First-principles data

Compound  Symmetry  Case  Theory  Remark  Result
GaN (0001) face covered with adsorbed hydrogen  -  neutral Sc atom on Ga's site, H on 3 of every 4 surface atoms, 1.05 nm² slab cell  r2SCAN+rVV10  -  Bader charge of the Sc atom (in the top atomic layer (a covered site)) 1.89 e; Bader charge of the Sc atom (in the top atomic layer (a threefold site)) 1.90 e; Bader charge of the Sc atom (in the third atomic layer) 1.89 e; Bader charge of the Sc atom (in the fifth atomic layer) 1.90 e
ZB GaAs  -  Sc at the Ga position (ScGa)  DFT (r2SCAN)  -  net atomic charge of Sc from Bader analysis, defect charge state 0 1.67 e
fivefold site on the (100) surface of ScF$_{3}$  -  top Sc atom (originally bonded to 5 F) carrying 3 acac (the surface has 3 F fewer), 1.62 nm² supercell  r2SCAN+rVV10  a state may be metastable; includes a rearrangement of the surface  Bader charge of the Sc atom 2.19 e; sum of the Bader charges of the ligands -2.00 e; distance the Sc atom is displaced outwards 1.67 angstrom; minimum Sc-surface bond length 2.01 angstrom; number of surface bonds retained by the Sc atom 2
ZrO2  Pca21  Sc on Zr's site  DFT (r2SCAN)  -  net atomic charge of Sc from Bader analysis, defect charge state +1 2.11 e; net atomic charge of Sc from Bader analysis, defect charge state -1 2.14 e
hexagonal La$_{2}$O$_{3}$  P$\bar{3}$m1  Sc at the La position (ScLa)  DFT (r2SCAN)  may be far off, from a poor partition  net atomic charge of Sc from Bader analysis, defect charge state +2 2.05 e; net atomic charge of Sc from Bader analysis, defect charge state 0 2.02 e; net atomic charge of Sc from Bader analysis, defect charge state -1 2.01 e
Si$_{2}$ON$_{2}$  Cmc2$_{1}$  Sc at the Si position (ScSi)  DFT (r2SCAN)  -  net atomic charge of Sc from Bader analysis, defect charge state -1 1.97 e; net atomic charge of Sc from Bader analysis, defect charge state -3 1.89 e